DFT results

| Compound | Symmetry | Case | Theory | Result |
|---|---|---|---|---|
| L12 FeNi3 | Pm-3m | double counting: fixed, kelvin: 600 | r²SCAN+DMFT at 600 K with a fixed double counting, paramagnetic | DMFT gap in the paramagnetic phase 0.0 eV; maximum persistent local moment μ_loc (one Cartesian component, paramagnetic DMFT) 2.51 μ_B; largest single-axis instantaneous local moment from dynamical mean-field theory 2.75 μ_B |
| Fe2CoSn3 | Cmmm | double counting: fixed, kelvin: 600 | r²SCAN+DMFT at 600 K with a fixed double counting, paramagnetic | DMFT gap in the paramagnetic phase 0.0 eV; maximum persistent local moment μ_loc (one Cartesian component, paramagnetic DMFT) 1.50 μ_B |
| Sc5ZrCo4 | P4/mmm | double counting: fixed, kelvin: 600 | r²SCAN+DMFT at 600 K with a fixed double counting, paramagnetic | DMFT gap in the paramagnetic phase 0.0 eV |
| W3Fe3N | Fd-3m | double counting: fixed, kelvin: 600 | r²SCAN+DMFT at 600 K with a fixed double counting, paramagnetic | DMFT gap in the paramagnetic phase 0.0 eV |